First-principles data

Within r2SCAN+rVV10, RbHgScSe3 (space group Cmcm) (gap: own, wavelength: 2000, thickness: 500) is found to have a calculated height of the onset of absorption above the band gap of 0.19 eV, a calculated Kane energy of the transition across the least direct gap of 0.65 eV, a spread of the onset of absorption between polarisations of 0.24 eV, an absorption coefficient at 2000 nm of 0.00 per μm, a limiting solar efficiency of a film 500 nm thick of 23.7 % and a refractive index at 2000 nm of 2.73.
Within an independent-particle absorption spectrum (r2SCAN+rVV10, shifted to HSE06's gap), sulvanite-type TaCu₃Te₄ (gap: HSE06, wavelength: 1550, thickness: 500) is found to have a calculated height of the onset of absorption above the band gap of 0.55 eV, a refractive index at 1550 nm of 3.10 and a birefringence at 1550 nm of 0.000.
tetragonal Ba₂Ra₂P₂O (space group I4/mmm) was studied in an independent-particle absorption spectrum (r2SCAN, shifted to r2SCAN+rVV10's gap), where its calculated height of the onset of absorption above the band gap equals 0.07 eV.
Within an independent-particle absorption spectrum (r2SCAN, shifted to HSE06's gap), Ag2WO4 (space group P1) (gap: HSE06, wavelength: 589, thickness: 500) is found to have a calculated height of the onset of absorption above the band gap of 0.70 eV, a refractive index at 589 nm of 2.25 and a birefringence at 589 nm of 0.055.
monoclinic Hf₂Ge₂Te₅Se (space group Cm) (gap: G0W0, wavelength: 1064, thickness: 500) was studied in an independent-particle absorption spectrum (r2SCAN+rVV10, shifted to G0W0's gap), where its calculated height of the onset of absorption above the band gap equals 0.32 eV, its absorption coefficient at 1064 nm equals 3.97 per μm, its refractive index at 1064 nm equals 4.01 and its birefringence at 1064 nm equals 1.040.
rhombohedral InYSe₂ (space group R3̄m) (gap: HSE06, wavelength: 589, thickness: 500) was studied in an independent-particle absorption spectrum (r2SCAN, shifted to HSE06's gap), where its calculated height of the onset of absorption above the band gap equals 1.02 eV, its refractive index at 589 nm equals 3.30 and its birefringence at 589 nm equals 0.305.
orthorhombic Cd(HCO₂)(OH) (space group Pmn2₁) (gap: HSE06, wavelength: 589, thickness: 500) was studied in an independent-particle absorption spectrum (r2SCAN, shifted to HSE06's gap), where its calculated height of the onset of absorption above the band gap equals 0.17 eV, its spread of the onset of absorption between polarisations equals 0.31 eV, its absorption coefficient at 589 nm equals 0.00 per μm, its limiting solar efficiency of a film 500 nm thick equals 0.0 %, its refractive index at 589 nm equals 1.71 and its birefringence at 589 nm equals 0.178.
Within an independent-particle absorption spectrum (r2SCAN+rVV10, shifted to HSE06's gap), monoclinic NbOBrCl (space group C2) (gap: HSE06, wavelength: 589, thickness: 500) is found to have a calculated height of the onset of absorption above the band gap of 0.27 eV, an absorption coefficient at 589 nm of 1.20 per μm, a limiting solar efficiency of a film 500 nm thick of 12.7 %, a refractive index at 589 nm of 2.53 and a birefringence at 589 nm of 0.688.
rhombohedral TiBaO₃ (gap: G0W0, wavelength: 589, thickness: 500) was studied in an independent-particle absorption spectrum (r2SCAN+rVV10, shifted to G0W0's gap), where its calculated height of the onset of absorption above the band gap equals 0.36 eV, its refractive index at 589 nm equals 2.27 and its birefringence at 589 nm equals 0.066. Experimentally, TiBaO3 (P4mm) has a size of the birefringence of 0.064 (single crystal, at 600 nm). Experimentally, TiBaO3 (perovskite, P4mm) has a refractive index of 2.4.
Cs2Na2BeP2 (space group R-3m) (gap: HSE06, wavelength: 589, thickness: 500) was studied in an independent-particle absorption spectrum (r2SCAN, shifted to HSE06's gap), where its calculated height of the onset of absorption above the band gap equals 0.63 eV, its spread of the onset of absorption between polarisations equals 0.09 eV, its absorption coefficient at 589 nm equals 0.59 per μm and its limiting solar efficiency of a film 500 nm thick equals 15.2 %.
SrAs (space group P-62m) (gap: HSE06, wavelength: 589, thickness: 500) was studied in an independent-particle absorption spectrum (r2SCAN+rVV10, shifted to HSE06's gap), where its calculated height of the onset of absorption above the band gap equals 1.32 eV, its refractive index at 589 nm equals 3.28 and its birefringence at 589 nm equals 1.303.
Within an independent-particle absorption spectrum (r2SCAN+D4, shifted to HSE06's gap), triclinic NbOBr₂ (space group P1̄) (gap: HSE06, wavelength: 473, thickness: 500) is found to have a calculated height of the onset of absorption above the band gap of 0.31 eV, a spread of the onset of absorption between polarisations of 1.39 eV, an absorption coefficient at 473 nm of 0.48 per μm, a limiting solar efficiency of a film 500 nm thick of 13.4 %, a refractive index at 473 nm of 2.69 and a birefringence at 473 nm of 0.858.